YPO$_4$(110)/PbS(100) stack by r²SCAN+rVV10 -> work of separation 0.389 J/m², shortest distance across 2.70 Å, interface dipole 0.395 eV
ZnSe(110)/CuGaSe$_2$(110) stack by r²SCAN+rVV10 -> work of separation 1.07 J/m², shortest distance across 2.38 Å, interface dipole -0.155 eV
R-3m KYS2(0001) on R-3m RbErS2(0001), fit 2 by r²SCAN+rVV10 -> work of separation 1.34 J/m², shortest distance across 3.22 Å, interface dipole 0.291 eV
SrCo2O4 (Pnma) by PBEsol -> net magnetic moment 0.00 μB per atom
As$_2$S$_3$(010)/MnF$_2$(100) stack by r²SCAN+rVV10 with HSE06 band edges -> valence offset (film less substrate) 0.770 eV, conduction offset (film less substrate) -1.34 eV
CuAlS$_2$(110)/cubic CdS(110) stack by r²SCAN+rVV10 -> work of separation 0.616 J/m², shortest distance across 2.33 Å, interface dipole 0.531 eV
NaBr(100)/Se(10-10) stack by r²SCAN+rVV10 with HSE06 band edges -> valence offset (film less substrate) -1.49 eV, conduction offset (film less substrate) 2.28 eV
NaCl(110)/InPO$_4$(112) stack by r²SCAN+rVV10 -> work of separation 0.605 J/m², shortest distance across 2.19 Å, interface dipole -1.87 eV